DFT (r2SCAN) predicts that L12 Pt3Mn (+2% biaxial strain in (111), no Poisson relaxation) has an average nearest-neighbor distance of 2.783 angstrom, a minimum first-shell distance around Mn of 2.783 angstrom and a longest center-to-vertex distance in the Mn coordination polyhedron of 2.820 angstrom.

DFT (r2SCAN) gives ZnCuTi [P4mm] (same cell size and shape as TiRhZn) an average nearest-neighbor distance of 2.624 angstrom and a mean distance between the Cu site and its first-shell neighbors of 2.800 angstrom.